Q: What does SCAN give for Li2Al2SeS3 in Amm2 (P1 configuration, 50% heteroatomic pairs) (remark: doubtful: it includes the strain energy of another functional's geometry)?
A: The energy difference ΔE with respect to the C2 ordered configuration is 133.2 meV per atom.